alpha-quartz germania (space group P3$_1$21), substitutional phosphorus impurity at the oxygen site, atoms exchanged with reservoirs of the pure elements by DFT-HSE06 (remark: not checked against measurements) => energy of defect formation with the Fermi level at the gap centre 4.48 eV, most stable charge state with the Fermi level at midgap 1 e, E$_{form}$ at the VBM (q = +4) -5.01 eV, E$_{form}$ at the VBM (q = +3) -3.53 eV, E$_{form}$ at the VBM (q = +1) 1.55 eV, E$_{form}$ at the VBM (q = 0) 4.89 eV
tetragonal BaTiO3 (space group P4mm), interstitial Cl, with the pure elements as reservoirs by rev-vdW-DF2 with HSE06 band edges (remark: the perfect host is probably unstable at 0 K; a lower state may be missing; the guest may have taken a host atom's site; not checked against measurements) => energy of defect formation with the Fermi level at the gap centre 3.38 eV, most stable charge state with the Fermi level at midgap 1 e
arsenic selenide (As$_2$Se$_3$) (space group C2/m), tungsten interstitial, atoms exchanged with reservoirs of the pure elements by DFT-HSE06 (remark: a lower state may be missing; a hybrid suits this metal reservoir poorly; not checked against measurements) => energy of defect formation with the Fermi level at the gap centre 1.35 eV, most stable charge state with the Fermi level at midgap 4 e, E$_{form}$ at the VBM (q = +4) -0.69 eV, E$_{form}$ at the VBM (q = +2) 0.36 eV, E$_{form}$ at the VBM (q = 0) 1.58 eV, E$_{form}$ at the VBM (q = -2) 3.54 eV
boron nitride (BN) (space group F$\bar{4}$3m), nickel interstitial, atoms exchanged with reservoirs of the pure elements by rev-vdW-DF2 with HSE06 band edges (remark: a lower state may be missing; not checked against measurements) => energy of defect formation with the Fermi level at the gap centre 12.17 eV, most stable charge state with the Fermi level at midgap 0.00 e
sellaite (magnesium fluoride), boron interstitial, atoms exchanged with reservoirs of the pure elements by DFT-HSE06 (remark: a lower state may be missing; not checked against measurements) => energy of defect formation with the Fermi level at the gap centre 2.96 eV, most stable charge state with the Fermi level at midgap 3 e, E$_{form}$ at the VBM (q = +3) -11.24 eV, E$_{form}$ at the VBM (q = +1) 0.08 eV, E$_{form}$ at the VBM (q = 0) 7.60 eV, E$_{form}$ at the VBM (q = -1) 15.43 eV
cubic indium(III) oxide, substitutional niobium impurity at the indium site, Wyckoff position 24d, 6 O neighbors, mean distance 2.19 Å, chemical potentials referenced to the elemental phases (Δμ$_i$ = 0) by rev-vdW-DF2 with HSE06 band edges (remark: not checked against measurements) => energy of defect formation with the Fermi level at the gap centre -5.65 eV, most stable charge state with the Fermi level at midgap 2 e
ordered Hf$_{0.5}$Zr$_{0.5}$O$_2$ (space group Cmmm), substitutional phosphorus impurity at the zirconium site, atoms exchanged with reservoirs of the pure elements by rev-vdW-DF2 with HSE06 band edges (remark: not checked against measurements) => energy of defect formation with the Fermi level at the gap centre 6.53 eV, most stable charge state with the Fermi level at midgap 1 e
CuAu-ordered Ga$_{0.5}$Al$_{0.5}$As (space group P$\bar{4}$m2), substitutional hafnium impurity at the aluminum site, atomically ordered alloy, each species in equilibrium with its pure elemental phase by r2SCAN with HSE06 band edges (remark: not checked against measurements) => energy of defect formation with the Fermi level at the gap centre 0.91 eV, most stable charge state with the Fermi level at midgap 1 e
ferroelectric lithium niobate (space group R3c), chlorine interstitial, atoms exchanged with reservoirs of the pure elements by r2SCAN with HSE06 band edges (remark: a lower state may be missing; the guest may have taken a host atom's site; not checked against measurements) => energy of defect formation with the Fermi level at the gap centre 3.68 eV, most stable charge state with the Fermi level at midgap 1 e
wurtzite CdSe (space group P63mc), Ga on Cd's site, with the pure elements as reservoirs by DFT-HSE06 (remark: not checked against measurements) => energy of defect formation with the Fermi level at the gap centre -0.30 eV, most stable charge state with the Fermi level at midgap 1 e, E$_{form}$ at the VBM (q = +1) -1.09 eV
4H-silicon carbide, substitutional yttrium impurity at the silicon site, at the 2a Wyckoff position, CN = 4 (C), d$_{avg}$ = 1.88 Å, Δμ$_i$ = 0 for all exchanged species, referenced to the pure elements by r2SCAN with HSE06 band edges (remark: not converged with the cell's size; not checked against measurements) => energy of defect formation with the Fermi level at the gap centre 3.50 eV, most stable charge state with the Fermi level at midgap -1 e
anatase TiO2 (space group I41/amd), Li on Ti's site, with the pure elements as reservoirs by r2SCAN with HSE06 band edges (remark: not checked against measurements) => energy of defect formation with the Fermi level at the gap centre 7.70 eV, most stable charge state with the Fermi level at midgap -3 e
silicon (Si), iron on a lattice site, atoms exchanged with reservoirs of the pure elements by r2SCAN with HSE06 band edges (remark: not checked against measurements) => energy of defect formation with the Fermi level at the gap centre 2.59 eV, most stable charge state with the Fermi level at midgap 0.00 e
ferroelectric orthorhombic hafnia, fluorine interstitial, atoms exchanged with reservoirs of the pure elements by rev-vdW-DF2 with HSE06 band edges (remark: a lower state may be missing; not checked against measurements) => energy of defect formation with the Fermi level at the gap centre -1.60 eV, most stable charge state with the Fermi level at midgap -1 e
α-AlF3 (space group R-3c), interstitial H, with the pure elements as reservoirs by r2SCAN with HSE06 band edges (remark: not checked against measurements) => energy of defect formation with the Fermi level at the gap centre 1.30 eV, most stable charge state with the Fermi level at midgap 1 e
YAG (YAG) (space group Ia$\bar{3}$d), substitutional zinc impurity at the yttrium site, atoms exchanged with reservoirs of the pure elements by DFT-HSE06 (remark: a lower state may be missing; a hybrid suits this metal reservoir poorly; not checked against measurements) => energy of defect formation with the Fermi level at the gap centre 7.01 eV, most stable charge state with the Fermi level at midgap -1 e, E$_{form}$ at the VBM (q = +2) 7.86 eV, E$_{form}$ at the VBM (q = +1) 8.30 eV, E$_{form}$ at the VBM (q = 0) 9.03 eV, E$_{form}$ at the VBM (q = -1) 10.16 eV